Calculated properties

| Compound | Symmetry | System | Functional | Remark | Result |
|---|---|---|---|---|---|
| C5 Hf1 Ta2 Ti1 V1 | #6 | biaxial ε_∥ = +0.8%, (001) plane | r2SCAN | - | longest distance from V to its first shell of neighbours 2.311 Å; strain normal to the (001) plane -0.481 % |
| VSe | Cmcm | +3% uniaxial strain along [010] | PBEsol | - | longest distance from V to its first shell of neighbours 2.577 Å; mean transverse strain -0.843 % |
| VFeIrNi | Pmmm | +1% biaxial strain in the (001) plane | PBEsol | doubtful | longest distance from V to its first shell of neighbours 2.585 Å; strain normal to the (001) plane -0.932 % |
| Ir4 Sc1 Ti2 V2 Y1 | #21 | biaxial ε_∥ = -1.5%, (001) plane | r2SCAN | - | longest distance from V to its first shell of neighbours 2.468 Å; strain normal to the (001) plane 1.685 % |
| V10Ru | C2/m | -1% biaxial strain in the (001) plane | r2SCAN | - | longest distance from V to its first shell of neighbours 2.636 Å; strain normal to the (001) plane 1.412 % |
| CaVCrB6 | Imm2 | +0.8% biaxial strain in the (001) plane | r2SCAN | - | longest distance from V to its first shell of neighbours 2.242 Å; strain normal to the (001) plane -0.416 % |
| Ag2 O6 P1 V1 | #12 | biaxial ε_∥ = -1%, (100) plane | HSE06 | - | longest distance from V to its first shell of neighbours 1.673 Å; strain normal to the (100) plane 0.782 % |
| Cu1 V2 | #69 | - | r2SCAN | - | longest distance from V to its first shell of neighbours 3.170 Å |
| V11Mo | Immm | +1.5% uniaxial strain along [010] | r2SCAN | - | longest distance from V to its first shell of neighbours 3.053 Å; mean transverse strain -0.490 % |
| Se6 Sn2 V1 | #12 | uniaxial [010] strain of +1% | r2SCAN+D3(BJ) | - | longest distance from V to its first shell of neighbours 2.569 Å; mean transverse strain -0.344 % |
| Magnéli phase V₈O₁₅ | - | uniaxial [010] strain of +1.5% | r2SCAN | - | longest distance from V to its first shell of neighbours 2.147 Å; mean transverse strain -0.359 % |
| Ta7V | Pmmm | +1.6% biaxial strain in the (100) plane | r2SCAN | - | longest distance from V to its first shell of neighbours 2.854 Å; strain normal to the (100) plane -1.823 % |
| VFeRhPt | Pmmm | - | PBEsol | doubtful | longest distance from V to its first shell of neighbours 2.669 Å |
| VPd5 | Cmmm | -0.8% biaxial strain in the (100) plane | r2SCAN | - | longest distance from V to its first shell of neighbours 2.755 Å; strain normal to the (100) plane 1.053 % |
| V2Cr2Al5 | Immm | +1% biaxial strain in the (001) plane | PBEsol | - | longest distance from V to its first shell of neighbours 2.885 Å; strain normal to the (001) plane -0.510 % |
| Ni1 Rh1 V2 | #63 | uniaxial [100] strain of +1% | r2SCAN | - | longest distance from V to its first shell of neighbours 2.672 Å; mean transverse strain -0.423 % |
| Nb1 O8 Ti2 V1 | #10 | biaxial ε_∥ = +1.5%, (001) plane | r2SCAN | - | longest distance from V to its first shell of neighbours 2.006 Å; strain normal to the (001) plane -1.706 % |
| B4 Ti3 V1 | #8 | uniaxial [100] strain of -0.75% | r2SCAN | - | longest distance from V to its first shell of neighbours 2.514 Å; mean transverse strain 0.142 % |